We ran GGA-PBEsol on NbAl3 (space group I4/mmm) (D022 structure, in shear on (001) along [010], other stresses relaxed) and found that its shear force per unit deformed area at 1.4% shear strain is 1.54 GPa, its shear force per unit deformed area at 3.5% shear strain is 3.81 GPa, its shear force per unit deformed area at 7% shear strain is 7.43 GPa, its shear force per unit deformed area at 10.5% shear strain is 10.7 GPa, its shear force per unit deformed area at 14% shear strain is 13.6 GPa and its shear force per unit deformed area at 17.5% shear strain is 15.8 GPa.
We ran GGA-PBEsol on Si (space group P6$_{3}$/mmc) (hexagonal-diamond structure, in shear on (0001) along [2-1-10], other stresses relaxed) and found that its shear force per unit deformed area at 21% shear strain is 7.48 GPa, its shear force per unit deformed area at 23% shear strain is 7.59 GPa, its shear force per unit deformed area at 24.5% shear strain is 7.52 GPa, its shear force per unit deformed area at 26.2% shear strain is 7.32 GPa and its shear force per unit deformed area at 28% shear strain is 7.02 GPa.
We ran r²SCAN on MgF2 (space group P42/mnm) (rutile-type structure, in shear on (010) along [001], other stresses relaxed) and found that its shear force per unit deformed area at 21% shear strain is 10.7 GPa, its shear force per unit deformed area at 24.5% shear strain is 11.9 GPa, its shear force per unit deformed area at 28% shear strain is 12.8 GPa, its shear force per unit deformed area at 31.5% shear strain is 13.6 GPa, its shear force per unit deformed area at 35% shear strain is 14.0 GPa and its shear force per unit deformed area at 37.1% shear strain is 14.1 GPa.
When NbN (space group Fm$\bar{3}$m) (under (110)[001] shear, all other stress components relaxed) is calculated with RPBE (remark: in r2SCAN the structure is unstable, or nearly so, even before it's strained), the shear force per unit deformed area at 49% shear strain is 50.8 GPa.